{"compound": "SrCa5SeTe5", "space_group": "Cm, monoclinic", "method": "HSE06", "calculated bandgap [eV]": 2.38}
{"compound": "(110)-oriented MgTa4Rh5 surface", "space_group": "P4/mmm, tetragonal", "system": "8.2 Å film", "method": "r²SCAN+SOC", "calculated bandgap [eV]": 0.00}
{"compound": "Pd4Ag3", "space_group": "Immm", "method": "PBEsol", "calculated bandgap [eV]": 0.00}
{"compound": "(100)-oriented WPt5 surface", "space_group": "Cmmm, orthorhombic", "system": "7.8 Å film", "method": "HSE06", "calculated bandgap [eV]": 0.00}
{"compound": "CaYAuAg", "space_group": "F-43m, cubic", "method": "rMS-RPBEl", "calculated bandgap [eV]": 0.00}
{"compound": "(010)-oriented ZrCoSi surface", "space_group": "Pnma, orthorhombic", "system": "3.8 Å film", "method": "HSE06", "calculated bandgap [eV]": 0.00}
{"compound": "(11-20)-oriented PtPdNi2 surface", "space_group": "R-3m, rhombohedral", "system": "6.6 Å film", "method": "r²SCAN", "calculated bandgap [eV]": 0.00}
{"compound": "GaAlSeS", "space_group": "P-3m1", "method": "HSE06+D3", "remark": "doubtful: the cells may differ in a second way, such as a distortion that only some of them made, so their differences needn't come from the stated change", "calculated bandgap [eV]": 2.07}
{"compound": "(001)-oriented Pt4NiCu4 surface", "space_group": "I4/mmm, tetragonal", "system": "7.3 Å film", "method": "HSE06", "calculated bandgap [eV]": 0.00}
{"compound": "(100)-oriented CaRu2As2 surface", "space_group": "I4/mmm, tetragonal", "system": "8.3 Å film", "method": "HSE06", "calculated bandgap [eV]": 0.00}
{"compound": "Sr2PtSn6", "space_group": "P-3m1, trigonal", "method": "HSE06", "calculated bandgap [eV]": 0.00}
{"compound": "Sc3ZnN", "space_group": "Cmcm", "system": "(110) surface, 12.5 Å film", "method": "r²SCAN", "calculated bandgap [eV]": 0.00}
{"compound": "CdZn4S3Se2", "space_group": "I-4m2", "system": "(100) surface, 3.9 Å film", "method": "HSE06", "calculated bandgap [eV]": 3.04}
{"compound": "Fe10SnPb", "space_group": "C2/m, monoclinic", "method": "PBEsol", "calculated bandgap [eV]": 0.00}
{"compound": "La2Au4Zn2AlGa", "space_group": "C222", "method": "HSE06", "calculated bandgap [eV]": 0.00}
{"compound": "(11-20)-oriented TaVMoC2 surface", "space_group": "R3m, rhombohedral", "system": "7.6 Å film", "method": "N12", "calculated bandgap [eV]": 0.00}